{"formula": "Pd2NiSi4", "sg": "C2/m", "xc": "LDA", "remark": "doubtful: it includes the strain energy of another functional's geometry", "E_form [eV atom⁻¹]": -0.37}
{"formula": "Co2Ni3", "sg": "I4/mmm", "xc": "PET-OMat-S (machine-learned potential)", "E_form [eV atom⁻¹]": -0.01}